First-principles data

Bi$_4$S$_3$OCl$_4$ (P3m1) was studied in BEEF-vdW, where its directionally averaged hole effective mass (harmonic mean) equals 1.151 m₀.